We ran r²SCAN on orthorhombic RhZrSb(100) [Pnma] and found that its WF is 3.1 eV.
We ran r²SCAN+rVV10 on cubic InTaRu₂(210) [Fm3̄m] and found that its WF is 4.2 eV.
We ran r²SCAN on tetragonal Al₂GaHf(112) [I4/mmm] and found that its WF is 4.0 eV.
We ran r²SCAN on monoclinic Ni₅Ge₃(010) [C2/c] (spin polarization neglected) and found that its WF is 4.8 eV.
When tetragonal Al₃Ir₄CsGe(001) [P4/nmm] is calculated with r²SCAN+rVV10, the WF is 1.9 eV.
We ran r²SCAN on orthorhombic Fe₂ThB₂(101) [Fddd] (spin polarization neglected) and found that its WF is 3.8 eV.
When orthorhombic GaFe(210) [Pnma] is calculated with r²SCAN, the WF is 4.4 eV.
We ran r²SCAN on rhombohedral Zr₂ScC₂O₂(112̄6) [R3̄m] and found that its WF is 2.5 eV.
When MoB-type tungsten monoboride(110) is calculated with PBEsol, the WF is 4.8 eV.
When the (001) surface of CaTi8O6 [P2/m] is calculated with r²SCAN, the WF is 2.4 eV.
When orthorhombic PtHo(210) [Pnma] is calculated with r²SCAN, the WF is 3.5 eV.
When tetragonal SnGaScCaBaO₃(201) [P4/nmm] is calculated with r²SCAN, the WF is 2.4 eV.
When tetragonal Au₄Li₂Rb(001) [P4/mmm] is calculated with r²SCAN, the WF is 1.7 eV.
We ran r²SCAN on the (10-11) surface of MoN [P63/mmc] and found that its WF is 4.5 eV. In experiments on MoN (phase not stated), the work function is 5.33 eV (capacitor top electrode material).
When tetragonal Ga₃NaGe(102) [P4/mmm] is calculated with r²SCAN, the WF is 3.8 eV.
We ran r²SCAN on tetragonal Ga₆PtK(001) [P4/nbm] and found that its WF is 1.7 eV.